Computed values

Task: estimate the PBEsol result for a (100) surface slab of CaAgCuSi2 (calcium silver copper silicide) (about 8 Å thick).
Answer: work function 4.0 eV

Task: estimate the EV93 result for the (100) surface plane of Sr-Ca-Ag compound SrCaAg [I4mm, #107] (7.6 Å film) (remark: doubtful: the cells may differ in a second way, such as a distortion that only some of them made, so their differences needn't come from the stated change).
Answer: work function 2.5 eV

Q: What does rVV10 give for a 2D sheet of TaMoS2Se2 [Pmc2_1, #26] (1 layer) (remark: doubtful)?
A: The work function is 5.8 eV.

Q: What does HSE06 give for the (010) surface plane of Hf-Ir-Al compound HfIrAl2 [Cmcm, #63] (19.1 Å film) (remark: doubtful)?
A: The work function is 3.5 eV.

Q: What does HSE06 give for a (110) surface slab of Ta-Nb-V-W compound TaNbVW (about 11 Å thick, with Hf for the outermost Nb)?
A: The work function is 4.7 eV.

Q: What does PBEsol give for Sb substituting for Hf in a sheet of HfZr2S6 (1 in 4)?
A: The work function is 6.1 eV.

Q: What does N12 give for the (110) surface plane of Nb-W-Mo compound NbW2Mo4 [I4mm, #107] (11.1 Å film)?
A: The work function is 4.2 eV.

Task: estimate the PBEsol result for the (110) surface plane of TiNbSi4 (titanium niobium silicide) [F222, #22] (8.3 Å film).
Answer: work function 4.3 eV

Q: What does r²SCAN give for the (11-20) surface plane of Ti-Pt-Ni-Al compound Ti2PtNiAl2 [P-6m2, #187] (4.3 Å film)?
A: The work function is 4.7 eV.

Q: What does PBEsol give for the (100) surface plane of W2NiP3 (tungsten nickel phosphide) [C2/m, #12] (18.2 Å film)?
A: The work function is 4.7 eV.

Q: What does HSE06 give for the (0001) surface plane of Ru-Rh compound Ru4Rh3 [P6_3/m, #176] (8.5 Å film)?
A: The work function is 5.1 eV.

Task: estimate the HSE06 result for the (101) surface of Sr2BiF2 [I4/mmm] (11.6 Å film) (remark: doubtful).
Answer: work function 1.9 eV

Task: estimate the WC result for a (10-10) surface slab of Zr-Ga-Al compound Zr6Ga2Al (about 13 Å thick (on the ordered crystal's own axes), with Si for the outermost Ga).
Answer: work function 3.1 eV

Task: estimate the PBEsol result for the (110) surface plane of Ti-Nb-In compound Ti2Nb2In [C2/m, #12] (12.7 Å film).
Answer: work function 3.7 eV

Task: estimate the PBEsol result for the (001) surface plane of Cr-Rh-Pt compound Cr2Rh3Pt4 [C2/m, #12] (7.6 Å film) (remark: not the ground state).
Answer: work function 4.8 eV

Q: What does optB88-vdW give for the (001) surface plane of La-Ir-Pt compound La3IrPt [C2/m, #12] (9.4 Å film)?
A: The work function is 1.6 eV.